{"compound": "B2 AuMg", "system": "+2.25% biaxial strain parallel to (001)", "method": "MACE-MPA-0 (machine-learned potential)", "remark": "without LO-TO splitting", "highest Γ-point phonon frequency [1/cm]": 178}